{"compound": "Σ3 [1-10] asymmetric tilt grain boundary joining the (110) and (114) planes in rocksalt MgO", "method": "r2SCAN meta-GGA", "shortest Mg-Mg distance [angstrom]": 2.54, "shortest Mg-O distance [angstrom]": 1.86, "shortest O-O distance [angstrom]": 2.80}